{"compound": "CsBa2PBr2", "space_group": "P-6m2", "method": "RPBE", "computed direct band gap [eV]": 1.600}
{"compound": "NbLaBa2O6", "space_group": "Fm-3m", "system": "in the Ba2LuNbO6 lattice", "method": "PBE0@PBE", "computed direct band gap [eV]": 5.642}
{"compound": "tetragonal TiBaO3", "space_group": "P4mm", "system": "+2.4% biaxial strain in (100), no Poisson relaxation", "method": "PW91", "computed direct band gap [eV]": 2.279, "lab value": "unstrained TiBaO3 (P4mm): smallest direct gap = 3.05 eV (298 K, optical absorption)"}
{"compound": "SnGe3Se2S2", "space_group": "Pm", "system": "+3% biaxial strain in (001), no Poisson relaxation", "method": "PW91", "computed direct band gap [eV]": 1.077}
{"compound": "K2SeBr6", "space_group": "Fm-3m", "method": "GLLB-SC", "computed direct band gap [eV]": 3.179}
{"compound": "AlGa5P2As4", "space_group": "R3", "system": "at a pressure of 2 GPa", "method": "PBEsol", "computed direct band gap [eV]": 0.922}
{"compound": "Sn3S5Se", "space_group": "P3m1", "system": "(0001) biaxial strain, ε = -1.5%", "method": "PBE0@PBE", "computed direct band gap [eV]": 2.659}
{"compound": "Bi2AgS3Br", "space_group": "P21/m", "system": "[100] axis strained uniaxially by +2.4%", "method": "MS2", "computed direct band gap [eV]": 1.358}
{"compound": "Mo2S3Se", "space_group": "P3m1", "method": "PBE", "computed direct band gap [eV]": 1.324}
{"compound": "AgYCs2F6", "space_group": "Fm-3m", "system": "(110) biaxial strain, ε = +3%", "method": "HSE06@PBE", "computed direct band gap [eV]": 5.540}
{"compound": "Ge2Sb2S5", "space_group": "Cm", "system": "[001] axis strained uniaxially by +0.8%", "method": "LDA", "remark": "doubtful: the cells may differ in a second way, such as a distortion that only some of them made, so their differences needn't come from the stated change", "computed direct band gap [eV]": 0.240}
{"compound": "Ga8P5As3", "space_group": "Pm", "method": "PBEsol", "computed direct band gap [eV]": 0.887}